Simulation summary

We ran rev-vdW-DF2//r2SCAN+rVV10 on Mo(CO)6 adsorbed on a full inhibitor layer of 1,2,4-triazole (bound by triazole + OH* → C2H2N3* + H2O; 3.4 per nm²) on amorphous SiO2 with 4.1 OH per nm² (1.45 nm² cell) (remark: not checked against measurements; one patch of a glass that a learned potential made; the slab has a lower form) and found that its molecular E_ads, negative for exothermic adsorption is -0.49 eV.